Computed values

rock-salt LaN (space group Fm-3m) by PET-OMATPES (a learned potential that was trained on r²SCAN), at its own relaxed structure and not DFT's → formation energy from the elements -1.54 eV atom⁻¹ [experimental value: formation enthalpy = -72 kcal/mol (NaCl type)]
Cd4P2I3 (space group Pbca) by revPBE → calculated E$_{g}$ (direct) 1.37 eV
GdRh (space group Pm-3m) by PBEsol → cell length a 3.406 angstrom [experimental value: a = 3.443 Å (CsCl type)]
Ba$_{2}$ZnSi$_{2}$O$_{7}$ (space group C2/c) by BLYP → formation energy from the elements -2.84 eV atom⁻¹